Calculated properties

## amorphous WO₃ with 4.1 × 10¹⁴ OH/cm² (model of W native oxide), reaction Ru(tmm)(CO)3 → Ru(tmm)(CO)2* + CO (Ru(tmm)(CO)3 = tricarbonyl(trimethylenemethane)ruthenium) at a full inhibitor layer of 3-hexyne (bound by hexyne + H* → C6H11*; 2.7 per nm²), cell footprint 1.46 nm²
rev-vdW-DF2//r2SCAN+rVV10 results
remark: not checked against measurements; one patch of a glass that a learned potential made
final-state energy with products adsorbed, relative to reactants at infinite separation: 1.54 eV
reaction energy from the separated reactants to the separated products: 1.59 eV

## OH-terminated wz-CoO(0001), 5.7 bridge-bonded OH per nm², a model for cobalt's native oxide, reaction HfCp2Me2 → Hf(C5H5)2Me* + Me* (HfCp2Me2 = bis(cyclopentadienyl)dimethylhafnium), cell footprint 1.40 nm²
r2SCAN+rVV10 results
remark: not checked against measurements
annealed-surface reaction energy, separated reactants to adsorbed products: -1.56 eV

## bare NiAl(110), reaction Hf(MeCp)2Me(OMe) → Hf(MeCp)2(OMe)* + Me* (Hf(MeCp)2Me(OMe) = methoxo(methyl)bis(methylcyclopentadienyl)hafnium), 0.92 nm² cell
RPBE//r2SCAN+rVV10 results
remark: not checked against measurements
annealed-surface reaction energy, separated reactants to adsorbed products: 1.58 eV

## clean Rh(111) surface, reaction MoCl5 → MoCl4* + Cl* at a full inhibitor layer of butanethiol (bound by BuSH → C4H9S* + ½ H2; 7.0 per nm²), less one molecule per cell,, cell footprint 0.99 nm²
r2SCAN+rVV10 results
remark: not checked against measurements; includes a rearrangement of the surface; r2SCAN+rVV10's magnetism here may be an artefact; the inhibitors move aside, over an unknown barrier; the reference layer relaxed to a lower form
final-state energy with products adsorbed, relative to reactants at infinite separation: -1.18 eV

## OH-terminated amorphous HfO₂ (6.7 OH nm⁻²), reaction Hf(NO3)4 → Hf(NO3)3* + NO3* at a full inhibitor layer of (dimethylamino)trimethylsilane (bound by SiMe3(NMe2) + H* → SiC3H9* + C2H7N; 2.5 per nm²), cell footprint 1.19 nm²
r2SCAN+rVV10 results
remark: not checked against measurements; one patch of a glass that a learned potential made
final-state energy with products adsorbed, relative to reactants at infinite separation: -1.08 eV

## clean Pt(111) surface, reaction Ru(tmm)(CO)3 → C7H5O3Ru* + H* (by C-H scission; Ru(tmm)(CO)3 = tricarbonyl(trimethylenemethane)ruthenium) at a full inhibitor layer of butylphosphonic acid (bound by BuPO3H2 → PC4H10O3* + ½ H2; 4.8 per nm²), less one molecule per cell,, cell footprint 1.67 nm²
optB88-vdW//r2SCAN+rVV10 results
remark: not checked against measurements; the reference layer relaxed to a lower form
final-state energy with products adsorbed, relative to reactants at infinite separation: -0.70 eV

## (0001) face of 4H-SiC with a single OH on every outermost silicon, reaction Mo(PhEt)2 → Mo(PhEt)* + PhEt (Mo(PhEt)2 = bis(ethylbenzene)molybdenum), cell footprint 0.98 nm²
r2SCAN+rVV10 results
remark: not checked against measurements; on the hexagonally stacked one of this polytype's two terraces; the path was followed in a higher electronic state
final-state energy with products adsorbed, relative to reactants at infinite separation: 0.43 eV
gaseous product desorption energy: 0.68 eV

## amorphous MoO3 with 4.1 OH per nm² (a model of molybdenum's native oxide), reaction O-H* + Ru(EtCp)(dmpd) → O-Ru(EtCp)* + Hdmpd (Ru(EtCp)(dmpd) = (2,4-dimethylpentadienyl)(ethylcyclopentadienyl)ruthenium), 1.46 nm² cell
r2SCAN+rVV10 results
remark: not checked against measurements; one patch of a glass that a learned potential made
reaction energy from the separated reactants to the separated products: -0.47 eV

## clean W(110) surface, reaction WF6 → WF5* + F* at a full inhibitor layer of acetylacetone (enol) (bound by Hacac → C5H7O2* + ½ H2; 2.7 per nm²), less one molecule per cell,, cell footprint 1.48 nm²
rev-vdW-DF2//r2SCAN+rVV10 results
remark: not checked against measurements
final-state energy with products adsorbed, relative to reactants at infinite separation: -3.50 eV

## clean Co(0001) surface, reaction Hf(OiPr)4 → Hf(OiPr)3* + OiPr* (Hf(OiPr)4 = tetraisopropoxohafnium), cell footprint 1.47 nm²
r2SCAN+rVV10 results
remark: not checked against measurements
annealed-surface reaction energy, separated reactants to adsorbed products: -2.78 eV

## clean Mo(110) surface, reaction Mo(CO)6 → Mo(CO)5* + CO* at a full inhibitor layer of acetic acid (bound by AcOH → C2H3O* + O* + ½ H2; 3.9 per nm²), less one molecule per cell,, cell footprint 1.54 nm²
optB88-vdW//r2SCAN+rVV10 results
remark: not checked against measurements
final-state energy with products adsorbed, relative to reactants at infinite separation: -1.49 eV

## β-Si₃N₄(0001) with a mixed termination of Si-H at 6.0 nm⁻² and NH at 6.0 nm⁻², reaction N-H* + RuCp2 → N-Ru(C5H5)* + CpH (RuCp2 = bis(cyclopentadienyl)ruthenium), cell footprint 1.50 nm²
ωB97M-V//r2SCAN+rVV10 results
remark: not checked against measurements; other bonds change too
reaction energy from the separated reactants to the separated products: 1.87 eV

## H–Si(110) (every top-layer Si singly H-terminated), reaction Si-H* + Hf(NEtMe)4 → Si-NEtMe* + HfH(NEtMe)3 (Hf(NEtMe)4 = tetrakis(ethylmethylamido)hafnium), cell footprint 1.25 nm²
r2SCAN+rVV10 results
remark: not checked against measurements
reaction energy from the separated reactants to the separated products: 0.67 eV

## hydroxylated m-ZrO₂(1̄11) surface (4.5 bridging OH/nm²), reaction O-H* + MoO2(acac)2 → O-MoO2(acac)* + Hacac (MoO2(acac)2 = bis(acetylacetonato)dioxomolybdenum), cell footprint 1.33 nm²
optB88-vdW//r2SCAN+rVV10 results
remark: not checked against measurements
final-state energy with products adsorbed, relative to reactants at infinite separation: -2.71 eV
reaction energy from the separated reactants to the separated products: -1.73 eV
gaseous product desorption energy: 0.97 eV

## a-Ta₂O₅ (4.7 OH nm⁻²) bearing O-Ru(dmpd)* from O-H* + Ru(dmpd)2 → O-Ru(dmpd)* + Hdmpd, reaction Ru(dmpd)* + H2 → RuH(dmpd)* + H* (with that H on an atom that held the fragment), cell footprint 1.27 nm²
r2SCAN+rVV10 results
remark: not checked against measurements; one patch of a glass that a learned potential made; the precursor's own reaction is doubtful; the slab has a lower form
final-state energy with products adsorbed, relative to reactants at infinite separation: 0.64 eV

## clean Ru(0001) surface, reaction C5H7N2* + H2 → IMe + H* at a full inhibitor layer of 1,3-dimethylimidazol-2-ylidene (bound by IMe → C5H7N2* + ½ H2; 3.8 per nm²), cell footprint 1.57 nm²
rev-vdW-DF2//r2SCAN+rVV10 results
remark: r2SCAN+rVV10 missed its lab check on layers' densities and losses
final-state energy with products adsorbed, relative to reactants at infinite separation: -0.20 eV
reaction energy from the separated reactants to the separated products: 1.31 eV
E(separated products) − E(separated reactants), with the surface annealed: 1.17 eV
gaseous product desorption energy: 1.50 eV

## TiN(111) surface with 1 ML of NH at the lattice positions of the next N layer, reaction N-H* + RuCp2 → N-Ru(C5H5)* + CpH (RuCp2 = bis(cyclopentadienyl)ruthenium), cell footprint 0.93 nm²
r2SCAN+rVV10 results
remark: not checked against measurements; the gaseous product is hardly bound there
final-state energy with products adsorbed, relative to reactants at infinite separation: 1.81 eV

## clean Cu(111) surface, reaction MoO2(acac)2 → C10H13MoO6* + H* (by C-H scission; MoO2(acac)2 = bis(acetylacetonato)dioxomolybdenum), cell footprint 1.48 nm²
optB88-vdW//r2SCAN+rVV10 results
remark: not checked against measurements
final-state energy with products adsorbed, relative to reactants at infinite separation: -1.27 eV

## native-oxide model for ruthenium consisting of a disordered RuO₂ layer on Ru(0001) with 3.8 OH per square nanometre, reaction O-H* + Ru(tmm)(CO)3 → O-Ru(CO)3(tmm·H)* (Ru(tmm)(CO)3 = tricarbonyl(trimethylenemethane)ruthenium) at a full inhibitor layer of pyridine (bound by pyridine → pyridine*; 1.9 per nm²), less one molecule per cell,, cell footprint 1.57 nm²
rev-vdW-DF2//r2SCAN+rVV10 results
remark: not checked against measurements; its electronic state is in doubt; one patch of a glass that a learned potential made; other bonds change too
final-state energy with products adsorbed, relative to reactants at infinite separation: -1.01 eV

## OH-terminated amorphous SiO₂ (4.1 OH nm⁻²), reaction [C7H5O2]* + Ru(tmm)(CO)3 → [C7H5O2]Ru(tmm)(CO)2* + CO (Ru(tmm)(CO)3 = tricarbonyl(trimethylenemethane)ruthenium) at a full inhibitor layer of benzoic acid (bound by PhCOOH + OH* → C7H5O2* + H2O; 3.4 per nm²), less one molecule per cell,, cell footprint 1.45 nm²
HSE06-D3(BJ)//r2SCAN+rVV10 results
remark: not checked against measurements; one patch of a glass that a learned potential made; the slab has a lower form
final-state energy with products adsorbed, relative to reactants at infinite separation: 0.48 eV
reaction energy from the separated reactants to the separated products: 0.63 eV

## adsorbate-free amorphous Al₂O₃, reaction [C6H6N]* + HfCl4 → Cl* + [C6H6N]HfCl3 at a full inhibitor layer of aniline (bound by aniline → C6H6N* + H*; 2.7 per nm²), less one molecule per cell,, cell footprint 1.11 nm²
HSE06-D3(BJ)//r2SCAN+rVV10 results
remark: not checked against measurements; one patch of a glass that a learned potential made
reaction energy from the separated reactants to the separated products: 0.36 eV

## clean distorted cubic-phase TaN(100), reaction pyridine → C5H4N* + H* (by C-H scission, on the surface's metal atoms), cell footprint 1.54 nm²
r2SCAN+rVV10 results
remark: not checked against measurements; a structure isn't fully relaxed; its electronic state is in doubt; the ideal slab's distortion is peculiar to this cell
annealed-surface reaction energy, separated reactants to adsorbed products: -2.55 eV

## bare Si-Co-Si-terminated CoSi₂(111) surface, reaction [C6H6N]* + MoCl5 → Cl* + [C6H6N]MoCl4 at a full inhibitor layer of aniline (bound by aniline → C6H6N* + H*; 3.6 per nm²), cell footprint 1.10 nm²
r2SCAN+rVV10 results
remark: not checked against measurements
final-state energy with products adsorbed, relative to reactants at infinite separation: 0.35 eV
reaction energy from the separated reactants to the separated products: 0.03 eV

## Si0.5Ge0.5(100)-(2×1), with one Cl on each dimer atom, reaction Cl* + PH2(tBu) → PH(tBu)* + HCl (PH2(tBu) = (tert-butyl)phosphine), 1.22 nm² cell
HSE06-D3(BJ)//r2SCAN+rVV10 results
remark: not checked against measurements; one random arrangement of the alloy
reaction energy from the separated reactants to the separated products: -0.01 eV